{"formula": "olivine-type Mg2GeSe4", "xc": "r2SCAN meta-GGA", "elastic constant (C11) [GPa]": 76.4, "elastic constant (C12) [GPa]": 32.2, "elastic constant (C13) [GPa]": 26.0, "elastic constant (C22) [GPa]": 74.8, "elastic constant (C23) [GPa]": 25.1, "elastic constant (C33) [GPa]": 119}
{"formula": "Nb6P2N", "sg": "C2/m", "xc": "r2SCAN meta-GGA", "elastic constant (C46) [GPa]": 1.2}
{"formula": "NdMnO3", "sg": "Pnma", "xc": "r2SCAN+U", "elastic constant (C44) [GPa]": 87.6, "elastic constant (C55) [GPa]": 80.0, "elastic constant (C66) [GPa]": 92.6}
{"formula": "AsTeS2", "sg": "P1", "xc": "r2SCAN+rVV10", "elastic constant (C24) [GPa]": -1.9, "elastic constant (C25) [GPa]": 1.0, "elastic constant (C26) [GPa]": -0.3, "elastic constant (C34) [GPa]": 1.0, "elastic constant (C35) [GPa]": -1.4, "elastic constant (C36) [GPa]": -0.6}